Calculated properties

crystal	space group	system	observed	theory	remark	calculated minimum direct band gap [eV]
orthorhombic SnSi4Ge5	Imm2	-	-	RPBE	-	0.397
rhombohedral Zr2Co2PSb	R3m	under 3 GPa	-	GW (G0W0 from PBE)	-	1.378
BCT-zinc oxide	-	[001] axis strained by +2%, remaining dimensions unchanged	unstrained ZnO (P63mc): band gap 3.2 eV (300 K)	HSE06@PBE	-	2.469
trigonal Pb2Hg2S3Se	P3m1	-	-	HSE06@PBE	doubtful: the step to a band edge, which was taken from another method's bands, may not hold here	1.008
trigonal lanthanum lutetium oxide (LaLuO3)	P-3m1	-	LaLuO3 (perovskite, Pnma): optical gap 5.6 eV	HSE06@PBE	-	5.482
α-gallium nitride	-	uniaxially strained by +1% along [11-20]	unstrained GaN (wurtzite, P63mc): band gap 3.3 eV	r2SCAN meta-GGA	-	2.292
trigonal In3GaTe2Se2	P3m1	+2.4% (0001) biaxial strain, out-of-plane dimension fixed	-	HSE06@PBE	doubtful: a single step from semilocal orbitals may not be sound here	0.434
rutile-type nickel fluoride	-	uniaxially strained by +0.8% along [110]	unstrained NiF2 (P42/mnm): band gap 9.0 eV	PBEsol+U	-	4.504
NaInS2	R-3m	-	-	DFT (PBE)	-	2.018
orthorhombic TaNbO5	Cmmm	-	-	HSE06 hybrid DFT	-	2.695
WMoSe4	-	2D form	-	HSE06 hybrid DFT	doubtful: the k-points may have missed a band edge, or a crossing of bands	0.485
rhombohedral Al5BN6	R3	-	-	DFT-LDA	-	4.567